First-principles data

formula; method; remark; result; expt.
Ir on GaSb(110); r²SCAN with HSE06 band edges; "this method failed a lab check: a barrier's change between two contacts on one III–V crystal; this method failed a lab check: a barrier's change between two nitrides or other such compounds on Si or Ge"; "electron barrier 0.274 eV; hole barrier 0.264 eV"; -
C₄₉-TiSi₂/silicon(110) Schottky contact; r²SCAN with HSE06 band edges; -; "electron barrier 0.428 eV; hole barrier 0.691 eV"; -
Fm-3m Au(100) on R-3m NaRhO2(10-14); r²SCAN+rVV10 with HSE06 band edges; this method failed a lab check: a barrier's change between two metals on one substrate; "electron barrier 2.03 eV; hole barrier 1.22 eV"; -
Gd₃Si₅/germanium(111) Schottky contact; r²SCAN with HSE06 band edges; 4f levels left out; "electron barrier 0.117 eV; hole barrier 0.535 eV"; -
P21/c Co2Al9(001) on P42/mnm TiO2(110); r²SCAN+rVV10 with HSE06 band edges; this method failed a lab check: a barrier's change between two metals on one substrate; "electron barrier 0.384 eV; hole barrier 2.99 eV"; -
tetragonal TiAlN₂(001) [rock salt (100)] on a cubic potassium magnesium fluoride (100) substrate, coincidence cell 2; r²SCAN+rVV10 with HSE06 band edges; this method failed a lab check: a barrier's change between two metals on one substrate; "electron barrier 1.36 eV; hole barrier 8.43 eV"; -
monoclinic Co₂Al₉(101) on a monoclinic vanadium pentoxide (001) substrate; r²SCAN+rVV10 with HSE06 band edges; this method failed a lab check: a barrier's change between two metals on one substrate; "electron barrier 0.278 eV; hole barrier 2.56 eV"; -
P63/mcm Ti5Si3(10-10) on F-43m GaSb(110); r²SCAN+rVV10 with HSE06 band edges; this method failed a lab check: a barrier's change between two metals on one substrate; "electron barrier 0.533 eV; hole barrier 0.0817 eV"; -
Td-WTe₂/monolayer molybdenum diselenide contact; r²SCAN+rVV10 with HSE06 band edges; this method failed a lab check: a barrier's change between two contacts, against spectra; "electron barrier 0.855 eV; hole barrier 0.950 eV"; -
Pm-3m ThRh3(110) on Fm-3m BaO(100), fit 2; r²SCAN+rVV10 with HSE06 band edges; this method failed a lab check: a barrier's change between two metals on one substrate; "electron barrier 0.852 eV; hole barrier 2.37 eV"; -
Sc(0001) on Sc2O3(110) (bixbyite structure); r²SCAN+rVV10 with HSE06 band edges; -; electron barrier 1.01 eV; -
molybdenum disilicide (110)/monolayer zirconium triselenide contact; r²SCAN+rVV10 with HSE06 band edges; "the sheet didn't stay whole; this method failed a lab check: a barrier's change between two contacts, against spectra"; "electron barrier 0.241 eV; hole barrier 0.983 eV"; -
iridium(111) on a hafnium silicate (101) substrate; r²SCAN+rVV10 with HSE06 band edges; -; electron barrier 4.69 eV; -
trigonal platinum diselenide (0001) on a cubic barium selenide (100) substrate; r²SCAN+rVV10 with HSE06 band edges; this method failed a lab check: a barrier's change between two metals on one substrate; "electron barrier 1.98 eV; hole barrier 0.683 eV"; -
P4/mmm Ba2Nb5O9(001) on F-43m BeTe(110); r²SCAN+rVV10 with HSE06 band edges; this method failed a lab check: a barrier's change between two metals on one substrate; "electron barrier 0.330 eV; hole barrier 2.05 eV"; -
body-centered cubic niobium(110) on an α-CaF₂(111) substrate; r²SCAN+rVV10 with HSE06 band edges; this method failed a lab check: a barrier's change between two metals on one substrate; "electron barrier 2.68 eV; hole barrier 6.81 eV"; -
lutetium/boron arsenide (110) Schottky contact; r²SCAN with HSE06 band edges; "this method failed a lab check: a barrier's change between two contacts on one III–V crystal; this method failed a lab check: a barrier's change between two nitrides or other such compounds on Si or Ge"; "electron barrier 1.44 eV; hole barrier 0.325 eV"; -
cubic lanthanum(100) on a hexagonal beryllium oxide (101̄0) substrate; r²SCAN+rVV10 with HSE06 band edges; this method failed a lab check: a barrier's change between two metals on one substrate; "electron barrier 3.96 eV; hole barrier 5.63 eV"; -
Ta(110) on Al2O3(0001) (corundum structure); r²SCAN+rVV10 with HSE06 band edges; -; electron barrier 4.12 eV; -
hexagonal Ti₂GaC(0001) on an orthorhombic molybdenum trioxide (100) substrate; r²SCAN+rVV10 with HSE06 band edges; this method failed a lab check: a barrier's change between two metals on one substrate; "electron barrier 0.181 eV; hole barrier 3.02 eV"; -
hexagonal titanium(101̄1) on a cubic lithium bromide (100) substrate; r²SCAN+rVV10 with HSE06 band edges; this method failed a lab check: a barrier's change between two metals on one substrate; "electron barrier 1.57 eV; hole barrier 4.56 eV"; -
tetragonal zirconium dihydride (101) on a cubic cadmium fluoride (110) substrate, coincidence cell 3; r²SCAN+rVV10 with HSE06 band edges; this method failed a lab check: a barrier's change between two metals on one substrate; "electron barrier 0.119 eV; hole barrier 5.11 eV"; -
zirconium digermanide/In₂AsP(001) Schottky contact; r²SCAN with HSE06 band edges; "this method failed a lab check: a barrier's change between two contacts on one III–V crystal; this method failed a lab check: a barrier's change between two nitrides or other such compounds on Si or Ge"; "electron barrier 0.0353 eV; hole barrier 0.715 eV"; -
cubic iron(110) on an orthorhombic calcium zirconate (001) substrate, coincidence cell 2; r²SCAN+rVV10 with HSE06 band edges; this method failed a lab check: a barrier's change between two metals on one substrate; "electron barrier 1.14 eV; hole barrier 4.49 eV"; -
cubic TbHg(110) on a cubic indium oxide (110) substrate; r²SCAN+rVV10 with HSE06 band edges; "this method failed a lab check: a barrier's change between two metals on one substrate; 4f levels left out"; "electron barrier -0.359 eV; hole barrier 2.96 eV"; -
hexagonal titanium(0001) on a cubic magnesium sulfide (100) substrate; r²SCAN+rVV10 with HSE06 band edges; this method failed a lab check: a barrier's change between two metals on one substrate; "electron barrier 0.114 eV; hole barrier 3.72 eV"; -
orthorhombic cobalt monoboride (210) on an orthorhombic molybdenum trioxide (100) substrate; r²SCAN+rVV10 with HSE06 band edges; this method failed a lab check: a barrier's change between two metals on one substrate; "electron barrier 0.261 eV; hole barrier 2.94 eV"; -
cubic scandium monoselenide (100) on a cubic potassium selenide (111) substrate; r²SCAN+rVV10 with HSE06 band edges; this method failed a lab check: a barrier's change between two metals on one substrate; "electron barrier 0.352 eV; hole barrier 2.61 eV"; -
niobium disulfide/monolayer bismuth oxychloride contact; r²SCAN+rVV10 with HSE06 band edges; this method failed a lab check: a barrier's change between two contacts, against spectra; "electron barrier 1.57 eV; hole barrier 1.97 eV"; -
CoSi on BeTe(110); r²SCAN with HSE06 band edges; "this method failed a lab check: a barrier's change between two contacts on one III–V crystal; this method failed a lab check: a barrier's change between two nitrides or other such compounds on Si or Ge"; "electron barrier 1.70 eV; hole barrier 0.709 eV"; -
P63/mmc Ti(10-10) on P2/c MgWO4(010); r²SCAN+rVV10 with HSE06 band edges; this method failed a lab check: a barrier's change between two metals on one substrate; "electron barrier 0.355 eV; hole barrier 4.46 eV"; -
fcc nickel(111) on a hexagonal gallium nitride (0001)B substrate, coincidence cell 2; r²SCAN+rVV10 with HSE06 band edges; this method failed a lab check: a barrier's change between two metals on one substrate; "electron barrier 0.987 eV; hole barrier 2.21 eV"; Ni on GaN: Schottky barrier for electrons = 1.15 eV (chemically cleaned, air-exposed surface, I-V), Schottky barrier for holes = 2.4 eV (p-type, chemically cleaned, air-exposed, I-V)